- monoclinic Pb₃Co₂Y₃ [C2/m, No. 12]: r2SCAN meta-GGA Pb-site bond distance averaged over the first neighbor shell 3.206 Å
- monoclinic PbSi₃C₂Ge₂ [Cm, No. 8], pressurized to 1.5 GPa: r2SCAN meta-GGA (remark: doubtful) Pb-site bond distance averaged over the first neighbor shell 2.676 Å
- monoclinic Pb₇Si₂C₃ [Cm, No. 8]: r2SCAN meta-GGA Pb-site bond distance averaged over the first neighbor shell 2.551 Å
- monoclinic Pb₅Ir₂ [C2/c, No. 15]: r2SCAN meta-GGA Pb-site bond distance averaged over the first neighbor shell 3.294 Å